BaCaLa2O5 in Immm by r²SCAN+D3(BJ)-ATM (remark: doubtful) => direction-averaged hole mass m_h (harmonic mean) 1.004 m_e
HgZn5S6 in P3m1 by GGA-PBEsol => direction-averaged hole mass m_h (harmonic mean) 0.492 m_e, Voigt–Reuss–Hill shear modulus 29.78 GPa, VRH Young's modulus 78.82 GPa, elastic modulus C11 113.0 GPa, elastic modulus C12 56.11 GPa
YSO in Cmce by r2SCAN meta-GGA => direction-averaged hole mass m_h (harmonic mean) 0.605 m_e
Cs2ZrBr5I in I4mm by r2SCAN meta-GGA => direction-averaged hole mass m_h (harmonic mean) 0.977 m_e
Sr2SbBr in I41/amd by optB88-vdW => direction-averaged hole mass m_h (harmonic mean) 0.411 m_e, Voigt–Reuss–Hill shear modulus 18.21 GPa, VRH Young's modulus 44.96 GPa, elastic modulus C11 77.78 GPa, elastic modulus C12 11.07 GPa, elastic modulus C13 10.26 GPa
HfZrSn2O8 in Immm by r²SCAN+D3(BJ)-ATM => direction-averaged hole mass m_h (harmonic mean) 1.712 m_e, highest zone-center phonon frequency of the computed cell 777.2 cm-1, excess enthalpy over a mechanical mixture of Cmmm HfSnO4 and Cmmm ZrSnO4 0.105 meV atom⁻¹
Y2ScInN4 in Pmm2 by revTPSS => direction-averaged hole mass m_h (harmonic mean) 0.386 m_e
Zn3S2Te in R3m by GGA-PBEsol => direction-averaged hole mass m_h (harmonic mean) 0.246 m_e, Voigt–Reuss–Hill shear modulus 29.14 GPa, VRH Young's modulus 76.07 GPa, elastic modulus C11 106.5 GPa, elastic modulus C12 45.75 GPa
CsRbAuCl in F-43m by GGA-PBEsol => direction-averaged hole mass m_h (harmonic mean) 1.579 m_e, Voigt–Reuss–Hill shear modulus 8.32 GPa, VRH Young's modulus 21.33 GPa, elastic modulus C11 32.19 GPa, elastic modulus C12 8.39 GPa
Ba3CaTe4 in P4/mmm by r2SCAN meta-GGA => direction-averaged hole mass m_h (harmonic mean) 0.428 m_e
PbCd2Se2S in Cm by GGA-PBEsol (remark: doubtful) => direction-averaged hole mass m_h (harmonic mean) 0.907 m_e
Mg2SnGeS6 in R3 by r2SCAN meta-GGA => direction-averaged hole mass m_h (harmonic mean) 0.770 m_e
Ra2SrCaBr8 in C2/m by HSE06 hybrid DFT (remark: doubtful) => direction-averaged hole mass m_h (harmonic mean) 1.084 m_e
PbCd3SeTe3 in Pmm2 by HSE06 hybrid DFT (remark: doubtful) => direction-averaged hole mass m_h (harmonic mean) 0.889 m_e
BaSr4N2Se2 in C2/m by GGA-PBEsol => direction-averaged hole mass m_h (harmonic mean) 1.277 m_e, Voigt–Reuss–Hill shear modulus 20.70 GPa, VRH Young's modulus 54.04 GPa, VRH Poisson's ratio 0.305, longitudinal sound velocity v_l (polycrystalline) 3.964 km s⁻¹
Rb2TeBr4 in I4/mmm by r2SCAN meta-GGA (remark: doubtful) => direction-averaged hole mass m_h (harmonic mean) 6.467 m_e
ZnInGaTe4 in I-4 by SOGGA => direction-averaged hole mass m_h (harmonic mean) 0.175 m_e
KZrPO5 in C2/c by r²SCAN+D3(BJ) (remark: doubtful) => direction-averaged hole mass m_h (harmonic mean) 0.829 m_e
Mg2CdBN3 in P63/mmc by mTASK => direction-averaged hole mass m_h (harmonic mean) 0.340 m_e
Ba4O3 in P-43m by BEEF-vdW (remark: doubtful: the gap is so narrow that the bands may be inverted) => direction-averaged hole mass m_h (harmonic mean) 0.456 m_e
MgZnHfO4 in Cm by GGA-PBEsol => direction-averaged hole mass m_h (harmonic mean) 1.065 m_e, Voigt–Reuss–Hill shear modulus 53.91 GPa, VRH Young's modulus 143.9 GPa, highest zone-center phonon frequency of the computed cell 719.4 cm-1, excess enthalpy over a mechanical mixture of C2/m Zn2HfO4 and C2/m Mg2HfO4 3.542 meV atom⁻¹, VRH Poisson's ratio 0.335
ZnCdHgSe2Te in Cm by HSE06 hybrid DFT => direction-averaged hole mass m_h (harmonic mean) 0.147 m_e, excess enthalpy over a mechanical mixture of P3m1 Cd2HgSe2Te and P3m1 Zn2HgSe2Te 0.375 meV atom⁻¹
Cd3Zn4O7 in R3m by r2SCAN meta-GGA (remark: doubtful: the gap is so narrow that the bands may be inverted) => direction-averaged hole mass m_h (harmonic mean) 0.385 m_e
NaAlSnTe2Se2 in C2 by AM05 (remark: doubtful) => direction-averaged hole mass m_h (harmonic mean) 1.377 m_e